Calculated properties

compound & space group & method & result \\
\hline
Ba$_3$Al$_{10}$TiO$_{20}$ & C2/m & r2SCAN meta-GGA & avg. on-site spring constant k of Ba 104 N/m; avg. on-site spring constant k of Al 418 N/m; avg. on-site spring constant k of Ti 384 N/m; avg. on-site spring constant k of O 270 N/m \\
Ag3TaTe2Se2 & Cmm2 & r²SCAN+rVV10 & avg. on-site spring constant k of Ag 73 N/m; avg. on-site spring constant k of Ta 280 N/m; avg. on-site spring constant k of Te 128 N/m; avg. on-site spring constant k of Se 141 N/m \\
T′-phase neodymium copper oxide & - & r2SCAN meta-GGA & avg. on-site spring constant k of Nd 225 N/m; avg. on-site spring constant k of Cu 185 N/m; avg. on-site spring constant k of O 150 N/m \\
zircon-type praseodymium vanadate & - & r2SCAN meta-GGA & avg. on-site spring constant k of Pr 211 N/m; avg. on-site spring constant k of V 810 N/m; avg. on-site spring constant k of O 235 N/m \\
V(SO4)2 & C2/m & r²SCAN+U+rVV10 & avg. on-site spring constant k of V 393 N/m; avg. on-site spring constant k of S 1144 N/m; avg. on-site spring constant k of O 365 N/m \\
Na$_2$CaV$_4$O$_{12}$ & P4/nbm & r2SCAN meta-GGA & avg. on-site spring constant k of Na 45 N/m; avg. on-site spring constant k of Ca 107 N/m; avg. on-site spring constant k of V 778 N/m; avg. on-site spring constant k of O 258 N/m \\
tetragonal Al2BiTe4 & #126 & r²SCAN+rVV10 & avg. on-site spring constant k of Bi 74 N/m; avg. on-site spring constant k of Al 131 N/m; avg. on-site spring constant k of Te 101 N/m \\
η-carbide Mo$_4$Ni$_2$C & - & r2SCAN meta-GGA & avg. on-site spring constant k of Mo 219 N/m; avg. on-site spring constant k of Ni 169 N/m; avg. on-site spring constant k of C 258 N/m \\
Nb$_3$Ni$_3$C & Fd-3m & r2SCAN meta-GGA & avg. on-site spring constant k of Nb 176 N/m; avg. on-site spring constant k of Ni 130 N/m; avg. on-site spring constant k of C 270 N/m \\
marcasite FeTe2 & Pnnm & r2SCAN meta-GGA & avg. on-site spring constant k of Fe 198 N/m; avg. on-site spring constant k of Te 170 N/m \\
Sn$_3$Se$_2$S$_2$ & C2/m & r²SCAN+rVV10 & avg. on-site spring constant k of Sn 105 N/m; avg. on-site spring constant k of Se 101 N/m; avg. on-site spring constant k of S 104 N/m \\
cotunnite-type lead dibromide & Pnma & r²SCAN+rVV10 & avg. on-site spring constant k of Pb 45 N/m; avg. on-site spring constant k of Br 47 N/m \\
Ca10(PO4)6S & P-3 & r2SCAN meta-GGA & avg. on-site spring constant k of Ca 119 N/m; avg. on-site spring constant k of P 1026 N/m; avg. on-site spring constant k of O 329 N/m; avg. on-site spring constant k of S 90 N/m \\
ScCr$_2$VO$_6$ & R3 & r²SCAN+U & avg. on-site spring constant k of Sc 257 N/m; avg. on-site spring constant k of Cr 342 N/m; avg. on-site spring constant k of V 281 N/m; avg. on-site spring constant k of O 220 N/m \\
β-copper thiocyanate & P6$_3$mc & r2SCAN meta-GGA & avg. on-site spring constant k of Cu 81 N/m; avg. on-site spring constant k of C 749 N/m; avg. on-site spring constant k of N 648 N/m; avg. on-site spring constant k of S 240 N/m \\
Ca2ScMoO6 & P21/c & r²SCAN+U & avg. on-site spring constant k of Ca 118 N/m; avg. on-site spring constant k of Sc 259 N/m; avg. on-site spring constant k of Mo 500 N/m; avg. on-site spring constant k of O 184 N/m \\
AgNiF$_3$ & Cmcm & r²SCAN+U & avg. on-site spring constant k of Ag 57 N/m; avg. on-site spring constant k of Ni 233 N/m; avg. on-site spring constant k of F 101 N/m \\
DyWO$_4$Cl & C2/m & r2SCAN meta-GGA & avg. on-site spring constant k of Dy 193 N/m; avg. on-site spring constant k of W 1066 N/m; avg. on-site spring constant k of O 284 N/m; avg. on-site spring constant k of Cl 69 N/m \\
Ca6PdO8 & Fm-3m & r2SCAN meta-GGA & avg. on-site spring constant k of Ca 151 N/m; avg. on-site spring constant k of Pd 478 N/m; avg. on-site spring constant k of O 149 N/m \\
calcium tetraborate (CaB$_4$O$_7$) & Pmn2$_1$ & r2SCAN meta-GGA & avg. on-site spring constant k of Ca 78 N/m; avg. on-site spring constant k of B 525 N/m; avg. on-site spring constant k of O 428 N/m \\
La3AuO6 & P2/m & r2SCAN meta-GGA & avg. on-site spring constant k of La 191 N/m; avg. on-site spring constant k of Au 456 N/m; avg. on-site spring constant k of O 153 N/m \\
CsSnSe$_3$ & P-1 & r²SCAN+rVV10 & avg. on-site spring constant k of Cs 25 N/m; avg. on-site spring constant k of Sn 176 N/m; avg. on-site spring constant k of Se 99 N/m \\
Ba4Nb2O9 & P63/m & r2SCAN meta-GGA & avg. on-site spring constant k of Ba 99 N/m; avg. on-site spring constant k of Nb 531 N/m; avg. on-site spring constant k of O 167 N/m \\
MgInSb & Pnma & r²SCAN+rVV10 & avg. on-site spring constant k of Mg 57 N/m; avg. on-site spring constant k of In 36 N/m; avg. on-site spring constant k of Sb 82 N/m \\
BaPd(SO$_4$)$_2$ & C2/m & r2SCAN meta-GGA & avg. on-site spring constant k of Ba 81 N/m; avg. on-site spring constant k of Pd 332 N/m; avg. on-site spring constant k of S 1196 N/m; avg. on-site spring constant k of O 362 N/m \\
aurous cyanide (AuCN) & P6mm & r²SCAN+rVV10 & avg. on-site spring constant k of Au 217 N/m; avg. on-site spring constant k of C 765 N/m; avg. on-site spring constant k of N 736 N/m \\
Cs2Mn3Se4 & Ibam & r²SCAN+rVV10 & avg. on-site spring constant k of Cs 29 N/m; avg. on-site spring constant k of Mn 107 N/m; avg. on-site spring constant k of Se 99 N/m \\
BaCuP$_2$O$_7$ & P-1 & r2SCAN meta-GGA & avg. on-site spring constant k of Ba 92 N/m; avg. on-site spring constant k of Cu 203 N/m; avg. on-site spring constant k of P 1000 N/m; avg. on-site spring constant k of O 349 N/m \\
Na$_2$CrH$_2$F$_8$ & C2/m & r²SCAN+U & avg. on-site spring constant k of Na 46 N/m; avg. on-site spring constant k of Cr 609 N/m; avg. on-site spring constant k of H 220 N/m; avg. on-site spring constant k of F 172 N/m \\
YNbO4 & I41/amd & r2SCAN meta-GGA & avg. on-site spring constant k of Y 193 N/m; avg. on-site spring constant k of Nb 760 N/m; avg. on-site spring constant k of O 228 N/m \\
Cs$_4$Mg$_3$H$_{10}$ & Cmce & r2SCAN meta-GGA & avg. on-site spring constant k of Cs 33 N/m; avg. on-site spring constant k of Mg 113 N/m; avg. on-site spring constant k of H 43 N/m \\
aluminium oxide (Al$_2$O$_3$) & Pbca & r2SCAN meta-GGA & avg. on-site spring constant k of Al 335 N/m; avg. on-site spring constant k of O 303 N/m \\